DFT results

Q: What does GAM give for a zirconium atom occupying a molybdenum lattice site ($\mathrm{Zr_{Mo}}$) in tetragonal TaMoN (tantalum molybdenum nitride) in P4/nmm, tetragonal (1 in every 8 substituted)?
A: The average DOS within approximately ±0.4 eV of the Fermi level is 0.331 states/eV per atom.

Task: estimate the rigid-ion Morse (force field) result for monoclinic Sr$_2$Sn$_3$O$_8$ (strontium tin oxide) in C2/m, monoclinic.
Answer: mean atomic volume 15.2 Å³ per atom

Q: What does DFT (r2SCAN) give for AgSbF6 in Fm-3m?
A: The E$_{form}$ is -2.23 eV atom⁻¹.

Q: What does HISS give for triclinic Mg$_4$Pd$_5$Au$_4$ intermetallic in P$\bar{1}$, triclinic?
A: The average DOS within approximately ±0.4 eV of the Fermi level is 0.264 states/eV per atom.

Task: estimate the hybrid DFT (HSE06) result for the (001) surface plane of orthorhombic LaAgZn$_2$ intermetallic in Pnma, orthorhombic (thickness t = 10.2 Å).
Answer: theoretical bandgap 0.00 eV

Q: What does DFT (PBEsol) give for a nitrogen atom occupying a sulfur lattice site ($\mathrm{N_{S}}$) in cubic Cu$_3$AsS$_4$ in P$\bar{4}$3m, cubic (1 in every 16 substituted)?
A: The substitutional energy is 1.74 eV.

Task: estimate the hybrid DFT (HSE06) result for hexagonal Ta$_5$CN$_4$ in P$\bar{6}$m2, hexagonal.
Answer: E$_{form}$ -1.10 eV atom⁻¹

Q: What does r²SCAN+SOC give for a lead atom occupying an indium lattice site ($\mathrm{Pb_{In}}$) in TiAl3-type Pd$_3$In (1 in every 8 substituted) (remark: doubtful: it includes the strain energy of another functional's geometry)?
A: The substitutional energy is 0.86 eV.

Task: estimate the SevenNet-l3i5 (machine-learned potential) result for a tin atom occupying a silicon lattice site ($\mathrm{Sn_{Si}}$) (10-fold site) in tetragonal Ce$_5$Si$_3$ (cerium silicide) in I4/mcm, tetragonal (1 in every 12 substituted).
Answer: substitutional energy 0.12 eV

Task: estimate the DFT (PBEsol) result for the (100) surface plane of orthorhombic BaNi$_2$Si (barium nickel silicide) in Pmmn, orthorhombic (thickness t = 8.0 Å).
Answer: electron work function 2.96 eV

Q: What does HISS give for the (100) surface plane of tetragonal K$_2$CdGeO$_4$ in I$\bar{4}$, tetragonal (thickness t = 5.9 Å)?
A: The theoretical direct band gap is 4.302 eV.

Task: estimate the DFT (r2SCAN) result for a neutral zinc interstitial ($\mathrm{Zn_{i}}$) in tetragonal PdNiZn$_5$ intermetallic in P4/mmm, tetragonal (simulation box of 28 atoms).
Answer: average DOS within approximately ±0.4 eV of the Fermi level 0.322 states/eV per atom

Task: estimate the HISS result for the (11-20) surface of Na2LiCoH6 in P-3m1 (5.0 Å film).
Answer: theoretical bandgap 4.81 eV

Q: What does DFT (r2SCAN) give for the (100) surface plane of orthorhombic Sc$_2$SbBi in Pbcm, orthorhombic (thickness t = 8.3 Å)?
A: The theoretical bandgap is 0.00 eV.

Task: estimate the DFT-LDA result for the (10-10) surface of kotulskite (PdTe) in P63/mmc (14.4 Å film).
Answer: average DOS within approximately ±0.2 eV of the Fermi level 0.500 states/eV per atom

Q: What does PET-OMat-S (machine-learned potential) give for the (11-20) surface of V4GeSiN2 in P-6m2 (5.9 Å film)?
A: The specific surface energy is 1.92 J/m^2.